{"formula": "GeZrN2", "sg": "P-6m2", "xc": "GGA-PBEsol", "remark": "doubtful", "DOS within ~0.2 eV of EF [states/eV per atom]": 0.277, "average vF [10⁵ m/s]": 2.576}
{"formula": "Ge1 Pb1", "sg": "P3m1, trigonal", "xc": "GGA-PBE", "DOS within ~0.2 eV of EF [states/eV per atom]": 0.392}
{"formula": "B2 Co1 Ni1", "sg": "Pmn21, orthorhombic", "xc": "GGA-PBE", "DOS within ~0.2 eV of EF [states/eV per atom]": 0.471}
{"formula": "W3Mn", "sg": "Pm-3n", "case": "on the lattice of W3Re", "xc": "GGA-PBEsol", "DOS within ~0.2 eV of EF [states/eV per atom]": 0.971, "electron spin polarization in an energy window around EF [%]": 45.20, "maximum atom-resolved spin moment [μB]": 0.928}